DFT results

## gaseous P(NCO)3, name: tris(isocyanato)phosphine
r2SCAN-D4//ωB97X-D3(BJ) results
remark: not checked against measurements
ionization energy without geometry relaxation: 9.39 eV
adiabatic ionization energy: 8.82 eV
AEA: 0.99 eV
anion vertical electron detachment energy (VEDE): 3.31 eV